bare amorphous HfO₂ surface, (cyclopentadienyl)tris(dimethylamido)hafnium adsorbed, 1.19 nm² cell / r2SCAN+rVV10 (remark: crowded by its periodic images; one patch of a glass that a learned potential made) / change in the cell's dipole moment on adsorption (positive if its positive end points outward): 0.51 e Å / zero-point correction to the adsorption energy: 0.21 eV / harmonic entropy of adsorption (250 °C, 1 bar): -305 J/(mol K)
pristine Ru(0001), reaction Ru(tmm)(CO)3 → C7H5O3Ru* + H* (by C-H scission; Ru(tmm)(CO)3 = tricarbonyl(trimethylenemethane)ruthenium) at a full inhibitor layer of octylphosphonic acid (bound by OctPO3H2 → PC8H18O3* + ½ H2; 5.7 per nm²), less one molecule per cell,, 1.57 nm² cell, gas at 10 Pa / transition-state theory on optB88-vdW//r2SCAN+rVV10 (remark: not checked against measurements; from a constrained structure, not a true saddle; the reference layer relaxed to a lower form; with estimated vibrations) / Arrhenius activation energy of the reaction from the adsorbed state (250 °C): 3.76 eV / log10 of the rate constant of the reaction from the adsorbed state in s⁻¹ (250 °C): -23.8 / log10 of the reaction probability per collision (250 °C): -34.3
clean TiN (100) facet, reaction [C3H7O]* + MoO2Cl2 → Cl* + [C3H7O]MoO2Cl at a full inhibitor layer of isopropanol (bound by iPrOH → C3H7O* + ½ H2; 5.0 per nm²), less one molecule per cell,, 1.78 nm² cell / rev-vdW-DF2//r2SCAN+rVV10 (remark: not checked against measurements; in the adsorbed product the ligand only bridges to the surface) / reaction energy (from the separated reactants to the adsorbed products): -0.75 eV
pristine W(110), reaction WCl5 → WCl4* + Cl* at a full inhibitor layer of aniline (bound by aniline → C6H6N* + ½ H2; 2.7 per nm²), 1.48 nm² cell, gas at 10 Pa / transition-state theory on optB88-vdW//r2SCAN+rVV10 (remark: not checked against measurements; may include the layer's own decomposition; other bonds change too; the adsorbed precursor is ionized, so this holds only at about one per cell; the product can fall back, so it assumes a further step that takes 1 s; with estimated vibrations) / log10 of the net rate per site in s⁻¹, ignoring competing reactions (250 °C): 4.1
amorphous SiO₂ bearing 4.1 fluorine atoms per square nanometer, bis(ethylbenzene)molybdenum adsorbed, 1.45 nm² cell / rev-vdW-DF2//r2SCAN+rVV10 (remark: not checked against measurements; a structure isn't fully relaxed; one patch of a glass that a learned potential made; the slab has a lower form) / molecular adsorption energy (negative if bound): -0.65 eV